{"compound": "Cs2Pd3Te4", "space_group": "Fmmm", "method": "derived from perturbation theory for the dielectric response (r2SCAN)", "refractive index for light polarised along the slowest principal axis": 3.07, "mean Born effective charge Z* of palladium [e]": 0.23}
{"compound": "orthorhombic K2PdSe2", "space_group": "Immm, No. 71", "method": "derived from perturbation theory for the dielectric response (r2SCAN)", "refractive index for light polarised along the slowest principal axis": 2.97, "mean Born effective charge Z* of palladium [e]": 0.68}
{"compound": "monoclinic PdP4S5", "space_group": "P2_1/m, No. 11", "method": "derived from perturbation theory for the dielectric response (r2SCAN)", "refractive index for light polarised along the slowest principal axis": 2.61, "mean Born effective charge Z* of palladium [e]": -0.67}
{"compound": "monoclinic Bi2SnSe4", "space_group": "C2/m, No. 12", "method": "derived from perturbation theory for the dielectric response (r2SCAN)", "refractive index for light polarised along the slowest principal axis": 4.60, "mean Born effective charge Z* of bismuth [e]": 5.97}
{"compound": "orthorhombic BiTeBr", "space_group": "Pnma, No. 62", "method": "derived from perturbation theory for the dielectric response (r2SCAN)", "refractive index for light polarised along the slowest principal axis": 3.70, "mean Born effective charge Z* of bismuth [e]": 4.67}
{"compound": "Cs2HfCl6", "space_group": "Fm-3m", "method": "derived from perturbation theory for the dielectric response (r2SCAN)", "refractive index for light polarised along the slowest principal axis": 1.70, "largest principal Born effective charge of Hf [e]": 4.16}